Computed values

Cu1 Ga2 Ni1 Zr8 in P422 was studied in LDA, where its N(E) within ~0.4 eV of EF equals 1.169 states/eV per atom. Within r2SCAN+D3(BJ)-ATM, the (100) surface of KNa4I5 in Immm (9.2 Å film) is found to have an E_vac − E_CBM of 1.82 eV.